Formula & Symmetry & System & Theory & Remark & Result & measured \\
\hline
NiBiNO & P4/nmm & at 3 GPa & HSEsol & - & calculated VBM–CBM gap 0.0 eV & - \\
Pd5Ni7 & Cmmm & - & r2SCAN & - & polycrystalline P-wave velocity 5.107 km s⁻¹; transverse acoustic velocity v$_{T}$ in polycrystalline form 2.557 km s⁻¹; Debye temperature from elastic constants 366.5 K & - \\
TiGa$_{3}$ & Pm-3m & - & HSE06 & - & calculated VBM–CBM gap 0.0 eV & TiGa3 (tetragonal, I4/mmm): band gap 0 eV (a metal, no gap) \\
SnSe$_{2}$ & R3m & 0.5 GPa & TM & - & density of states within about 0.2 eV of the Fermi energy 0.302 states/eV per atom; average Fermi velocity 4.980 10⁵ m/s & - \\
Cd3Be2Se4Te & Imm2 & - & r2SCAN & - & calculated VBM–CBM gap 1.2 eV & - \\
CuAlF$_{4}$ & P-43m & - & LDA & - & mean atomic volume 13 A^3/atom & - \\
AlGa$_{2}$N$_{2}$P & P3m1 & - & r2SCAN & doubtful: the result may have an error that comes from the set-up or the analysis & average Ga-site bond length (first coordination sphere) 2.082 Å & - \\
V$_{2}$W$_{2}$Mo$_{3}$ & C2/m & - & PET-OMAD-S (machine-learned potential) & without LO-TO splitting & ω$_{max}$(Γ) 274 cm^-1 & - \\
Ag7Cu & C2/m & - & PBEsol & - & density of states within about 0.2 eV of the Fermi energy 0.253 states/eV per atom & - \\
B3P2As & P3m1 & - & GFN1-xTB (tight binding) & - & mean atomic volume 12 A^3/atom & - \\
MoS$_{2}$ & P-6m2 & - & HSE06+D3 & - & calculated VBM–CBM gap 1.7 eV & - \\
Sr3Ru2S7 & I4/mmm & - & MACE-MPA-0 (machine-learned potential) & without LO-TO splitting & ω$_{max}$(Γ) 383 cm^-1 & - \\